3C-SiC (F-43m), Ni on Si's site, 3C polytype, charge 0, spin 1, about Cs symmetry, nucleus: Ni with 4 C at 1.95 to 1.96 Å, part of the defect and with the most spin by HSE06 (remark: not checked against measurements) → quadrupole coupling eQVzz/h of ⁶¹Ni 41.8 MHz, field-gradient asymmetry η 0.12
rutile O2Ti (P4_2/mnm, #136), Hg(Ti), total magnetic moment 1 μB for q = -1 and 0 μB for q = -2 by HSE06 + one-dimensional multiphonon theory (remark: one charge is never the lowest (negative U); depends on the cell's size; the host also self-traps holes; other routes probably dominate; such values missed their lab check badly, and real capture can be far faster) → direct multiphonon capture cross-section at 300 K (hole capture at charge -2) 1.7e-17 cm², direct multiphonon capture cross-section at 150 K (hole capture at charge -2) 3.2e-17 cm², direct multiphonon capture cross-section at 450 K (hole capture at charge -2) 1.1e-17 cm², direct multiphonon capture coefficient at 300 K (hole capture at charge -2) 1.2e-10 cm³/s, activation energy of the capture cross-section near 300 K (hole capture at charge -2) -0.03 eV